First-principles data

Compound & Space group & System & Method & Remark & γ$_{surf}$ [J/m^2] \\
\hline
orthorhombic sodium uranate(V) & Pnma & (101) face & r²SCAN & may be polar & 1.05 \\
orthorhombic SrCaAl$_{4}$O$_{8}$ & Imm2 & (011) face & r²SCAN & - & 1.49 \\
orthorhombic Mo$_{2}$CoB$_{2}$ & Immm & (013) face, treated as non-magnetic & r²SCAN & - & 3.42 \\
trigonal Ti$_{2}$Mn$_{4}$Al$_{3}$ & P$\bar{3}$m1 & (10$\bar{1}$3) face & r²SCAN & - & 1.74 \\
MgNi4As2 & P42/mnm & (111) surface, no spin & r²SCAN & - & 1.22 \\
orthorhombic SrCaTi$_{2}$O$_{6}$ & Cmcm & (101) face & r²SCAN & - & 1.09 \\
trigonal lead(IV) sulfide & P$\bar{3}$m1 & (10$\bar{1}$0) face & r2SCAN+rVV10 & - & 0.25 \\
Zn2VO4 & P4122 & (102) surface & r²SCAN & may be polar & 1.10 \\
GeI2Cl2 & C2/c & (11-1) surface & r2SCAN+rVV10 & - & 0.09 \\
trigonal Sc$_{3}$Sb$_{2}$S & P$\bar{3}$m1 & (10$\bar{1}$3) face & r²SCAN & - & 0.67 \\
orthorhombic Zr$_{4}$ZnO$_{2}$ & Cmcm & (001) face & r²SCAN & - & 1.56 \\
tetragonal Ti$_{2}$Cu & I4/mmm & (001) face & r²SCAN & - & 1.93 \\
hexagonal HfPtGa & P$\bar{6}$2c & (10$\bar{1}$1) face & r²SCAN & - & 1.92 \\
monoclinic Mg$_{2}$Si$_{2}$AsP$_{3}$ & C2 & (201) face & r²SCAN & - & 0.95 \\
TiNb4S8 & P63/mmc & (0001) surface & r2SCAN+rVV10 & - & 0.99 \\
orthorhombic LiCaSb & Pnma & (210) face & r2SCAN+rVV10 & - & 0.78 \\